Calculated properties

Calculations on orthorhombic Ni3SnSi2 (space group #36) with DFT-r2SCAN yield an average volume per atom of 13.8 Å^3/atom. With HSE06+D3, we obtain for orthorhombic TiOI2 (space group #44) an average volume per atom of 25.0 Å^3/atom. With DFT-r2SCAN, we obtain for tetragonal Sr2Fe3RhSi4 (space group #115) an average volume per atom of 17.6 Å^3/atom. With DFT-PBE, we obtain for orthorhombic ScIrSi (space group #62) an average volume per atom of 16.1 Å^3/atom.